The band of the Si-O stretch of OH bonded to Si (the lower in wavenumber of 2 such; one mode per cell) at the reacting site before the step O-H* + O-Hf(C5H5)(NMe2)2* → (O)2Hf(C5H5)(NMe2)* + HNMe2 (earlier: HfCp(NMe2)3 binds at O-H and loses NMe2 as HNMe2) on amorphous SiO$_2$ slab bearing 4.1 OH per square nanometer of surface (computational cell 1.5 nm² in area) was studied in r2SCAN+rVV10 (remark: one small patch, and a learned potential made the glass), where its mean bond length ⟨r⟩ of the stretching bonds equals 1.633 Å, its longitudinal Cartesian force constant between the bonded atoms equals 25.1 eV/Å² and its portion of the band attributable to the stated motion equals 77 %.